Computed values

1. TiAuAl (space group P-6m2, #187): LDA density of states within about 0.2 eV of the Fermi level 0.821 states/eV per atom, mean Fermi velocity 2.954 10⁵ m/s
2. SnSi7Ge2 (space group Cm, #8): r2SCAN-L (remark: doubtful: it includes the strain energy of another functional's geometry) energy of mixing from SnGe9 and SnSi9 in the Imm2 structure 10.82 meV/atom